{"formula": "SnBiSe3", "sg": "P2_1/m", "case": "(010) slab, d_slab = 4.0 Å", "xc": "DFT-r2SCAN", "electron affinity [eV]": 4.62}
{"formula": "ordered Mg0.25Zn0.5Hg0.25S0.25Te0.75", "sg": "Pm", "xc": "MACE-MPA-0 (machine-learned potential)", "Hill-averaged shear modulus GH [GPa]": 16.49, "modulus of elasticity (Hill average) [GPa]": 43.67, "max. Γ phonon freq. (computed cell) [cm^-1]": 296.3, "formation energy referenced to the Pm phases of MgZn3STe3 and MgHg3STe3 [meV/atom]": -0.402, "VRH Poisson's ratio": 0.324, "polycrystalline P-wave velocity [km s⁻¹]": 3.457}
{"formula": "V2MoCr", "sg": "Fm-3m", "case": "(110) slab, d_slab = 8.4 Å", "xc": "DFT-PBEsol", "vacuum work function [eV]": 4.73}
{"formula": "CaSi3", "sg": "I4/mmm", "case": "silicon-site bismuth (BiSi) (site 2 of 2), sublattice concentration 1/48", "xc": "DFT-HSE06", "ΔE_sub [eV]": 0.75}
{"formula": "HfTiSi", "sg": "P4/nmm", "case": "(001) slab, d_slab = 14.5 Å", "xc": "DFT-HSE06", "calculated band gap Eg [eV]": 0.00}
{"formula": "Co4Ni5", "sg": "I4/mmm", "xc": "DFT-HSE06", "density of electronic states g(E) within roughly 0.2 eV on either side of the Fermi level [states/eV per atom]": 0.351, "degree of spin polarisation around EF [%]": -43.19, "largest atomic spin magnetic moment [Bohr magnetons]": 2.025}
{"formula": "ordered Mg0.25Zn0.75O", "sg": "Cmcm", "case": "(110) slab, d_slab = 11.0 Å", "xc": "DFT-r2SCAN", "avg. NN distance rNN [Å]": 1.900, "distance between the top and bottom atomic planes of the slab [Å]": 8.753, "smallest interatomic separation [Å]": 1.847}
{"formula": "Cu2ZrSTe2", "sg": "P-1", "case": "neutral zirconium-on-copper antisite (ZrCu) (next to 1 Cu, 2 S, 2 Te and 2 Zr), vs. pure elements, 24 atoms/cell", "xc": "DFT-HSE06", "remark": "doubtful: it includes the strain energy of another functional's geometry", "E_f [eV]": -0.04}
{"formula": "Ca2InBi5", "sg": "I4/mmm", "xc": "DFT (LDA)", "density of electronic states g(E) within roughly 0.4 eV on either side of the Fermi level [states/eV per atom]": 0.504}
{"formula": "MgCdS2", "sg": "R3m", "case": "(11-20) surface, 4.1 Å film", "xc": "HISS", "calculated band gap Eg [eV]": 4.15}
{"formula": "Zr2CoNi", "sg": "P21/m", "xc": "DFT (LDA)", "calculated band gap Eg [eV]": 0.00}
{"formula": "Ru6CuIr2Co6", "sg": "Cm", "xc": "DFT-PBEsol", "remark": "not the ground state", "E_form [eV atom⁻¹]": 0.18}
{"formula": "RbZnP", "sg": "P6_3/mmc", "xc": "DFT-HSE06", "volume per atom [Å³/atom]": 26.6}
{"formula": "GeBi4STe6", "sg": "P-3m1", "case": "tellurium-site bromine (BrTe) (site 3 of 3), sublattice concentration 1/18", "xc": "vdW-DF-cx", "remark": "doubtful: it includes the strain energy of another functional's geometry", "ΔE_sub [eV]": -0.21}
{"formula": "RuNi4Al5", "sg": "P4/mmm", "case": "(110) slab, d_slab = 6.2 Å", "xc": "r2SCAN+rVV10", "E_surf [J m-2]": 2.09}
{"formula": "Si13C", "sg": "Imm2", "case": "neutral silicon self-interstitial (Si(i)), supercell size: 28 atoms, chemical potential limit: C-rich", "xc": "rMS-RPBEl", "remark": "doubtful: it includes the strain energy of another functional's geometry", "E_f [eV]": 1.98}
{"formula": "ZnTiSiO5", "sg": "Cc", "case": "silicon-site antimony (SbSi), sublattice concentration 1/4", "xc": "r2SCAN+D3(BJ)", "remark": "doubtful: it includes the strain energy of another functional's geometry", "ΔE_sub [eV]": 6.79}
{"formula": "Sr5Pd2Ag", "sg": "Fmmm", "case": "neutral strontium-site vacancy (VSr) (3-fold site), cell size N_atoms = 32", "xc": "r2SCAN+SOC", "density of electronic states g(E) within roughly 0.4 eV on either side of the Fermi level [states/eV per atom]": 0.590}
{"formula": "vanadium dibromide", "sg": "P-3m1", "case": "neutral bromine-site vacancy (v(Br)), supercell size: 27 atoms, chemical potential limit: V-rich", "xc": "r2SCAN+D3(BJ)", "remark": "not the ground state", "E_f [eV]": 2.01}
{"formula": "Sr3TaNbO8", "sg": "R3m", "xc": "DFT (LDA)", "volume per atom [Å³/atom]": 14.8}
{"formula": "HfNbSn2S8", "sg": "Pm", "case": "isolated sheet, layer count 2", "xc": "MS-PBEl", "density of electronic states g(E) within roughly 0.2 eV on either side of the Fermi level [states/eV per atom]": 0.351}
{"formula": "ordered In0.375Ga0.125Al0.5N", "sg": "P-4", "xc": "MS2", "calculated maximum bandgap in the neighbourhood of the Fermi energy [eV]": 1.838, "calculated energy separation between the highest filled and lowest empty states [eV]": 1.838}
{"formula": "Sc7Ge2Te2", "sg": "Imm2", "case": "(010) surface, 6.9 Å film", "xc": "DFT-PBEsol", "E_surf [J m-2]": 1.59}
{"formula": "HfTa2Nb3N6", "sg": "P-6m2", "case": "neutral nitrogen self-interstitial (N(i)), cell size N_atoms = 48", "xc": "HSEsol", "density of electronic states g(E) within roughly 0.4 eV on either side of the Fermi level [states/eV per atom]": 0.159}